DFT results

| Compound | Symmetry | Case | Theory | Remark | Result |
|---|---|---|---|---|---|
| AgAu4InSn2 | Pmm2 | - | PET-MAD-S 1.6 (machine-learned potential) | doubtful: it relaxed to a cell whose proportions differ from the given one's by over 8% | formation energy per atom 0.00 eV per atom |
| NiPt2Si3Ti3 | Cm | - | revTPSS | doubtful: it includes the strain energy of another functional's geometry | formation energy per atom -0.84 eV per atom |
| LiCaLuF6 | P3 | - | WC | - | CBM effective mass 0.55 m0 |
| AgAuBa2In | Imm2 | -1.2% uniaxial strain along [010] | DFT (PBEsol) | - | volume 29.6 A^3/atom |